Computed values

Crystal	Space group	System	Functional	Result
ZrHfGe2	P2_1/m, #11	4/4 SL	SevenNet-l3i5 (machine-learned potential)	GH 43.68 GPa; E_Hill 117.5 GPa; polycrystalline Poisson's ratio ν (Hill average) 0.345; polycrystalline longitudinal sound velocity 4.487 km/s; S-wave velocity of the polycrystalline material 2.182 km/s; ΘD (elastic) 274.6 K
WTaHf2Si2	Pmn2_1, #31	2/2 SL	PET-OMat-S (machine-learned potential)	GH 101.9 GPa; E_Hill 257.8 GPa; ω_max(Γ) of the simulation cell 394.9 cm-1; polycrystalline Poisson's ratio ν (Hill average) 0.265; polycrystalline longitudinal sound velocity 5.039 km/s; S-wave velocity of the polycrystalline material 2.852 km/s